Calculated properties

1. bare Mo(110) vs. a-SiO2 (4.1 OH/nm²), initial uptake of bis(ethylbenzene)molybdenum after the inhibitor ethanol (100 Pa; a full layer wherever it stays), P_prec = 10 Pa: transition-state theory on r2SCAN+rVV10 (no better than guessing on published processes) (remark: this method missed its lab check on sticking probabilities; first steps on ideal surfaces, not a film's selectivity; one patch of a glass that a learned potential made; the limits are for a further step that takes 1 s or no time; the slab has a lower form; this approach missed its lab check on selectivity; uptake on Mo(110) is rough; uptake on SiO2 is rough) lower bound on log10(r_uptake on Mo(110) / r_uptake on SiO2) at 150 °C -4.7, lower bound on log10(r_uptake on Mo(110) / r_uptake on SiO2) at 250 °C -3.9, lower bound on log10(r_uptake on Mo(110) / r_uptake on SiO2) at 350 °C -3.3, upper limit of the common logarithm of the uptake rate on Mo(110) divided by that on SiO2, 150 °C -3.2, upper limit of the common logarithm of the uptake rate on Mo(110) divided by that on SiO2, 250 °C 0.0, upper limit of the common logarithm of the uptake rate on Mo(110) divided by that on SiO2, 350 °C 2.2